{"formula": "Cu₂CoO₃", "sg": "No. 59", "xc": "r2SCAN+U", "formation energy [eV per atom]": -0.94}
{"formula": "MnBr2", "sg": "P-3m1", "xc": "r2SCAN+U+rVV10", "formation energy [eV per atom]": -1.26, "expt.": "formation enthalpy -384.9 kJ/mol (hexagonal, 298 K)"}
{"formula": "RhVO4", "sg": "I41md", "xc": "DFT-r2SCAN", "formation energy [eV per atom]": -1.83}
{"formula": "Cu2Ga2SeS3", "sg": "C2", "xc": "DFT-r2SCAN", "formation energy [eV per atom]": -0.67}
{"formula": "Ni₂FeSe₄", "sg": "No. 12", "xc": "DFT-r2SCAN", "formation energy [eV per atom]": -0.34}
{"formula": "TiP₂", "sg": "No. 62", "xc": "DFT-r2SCAN", "formation energy [eV per atom]": -0.88}
{"formula": "Y₂VO₄(PO₄)", "sg": "No. 119", "xc": "DFT-r2SCAN", "formation energy [eV per atom]": -3.29}
{"formula": "CoFeS₂", "sg": "No. 39", "xc": "r2SCAN+rVV10", "formation energy [eV per atom]": -0.46}
{"formula": "MgMoF₆", "sg": "No. 148", "xc": "r2SCAN+U", "formation energy [eV per atom]": -3.17}
{"formula": "Ba(OH)Br", "sg": "Pnma", "xc": "DFT-r2SCAN", "formation energy [eV per atom]": -2.21}
{"formula": "ScIn₂S₄", "sg": "No. 74", "xc": "DFT-r2SCAN", "formation energy [eV per atom]": -1.18}
{"formula": "nowackiite (Cu₆Zn₃As₄S₁₂)", "xc": "DFT-r2SCAN", "formation energy [eV per atom]": -0.43}
{"formula": "Ag₃TaSe₂S₂", "sg": "No. 35", "xc": "r2SCAN+rVV10", "formation energy [eV per atom]": -0.47}
{"formula": "SrAl₂Sb₂O₇", "sg": "No. 155", "xc": "DFT-r2SCAN", "formation energy [eV per atom]": -2.53}
{"formula": "Sr₂FeO₃Cl", "sg": "No. 129", "xc": "r2SCAN+U", "formation energy [eV per atom]": -2.65}
{"formula": "AlAsO₃", "sg": "No. 148", "xc": "r2SCAN+rVV10", "formation energy [eV per atom]": -2.34}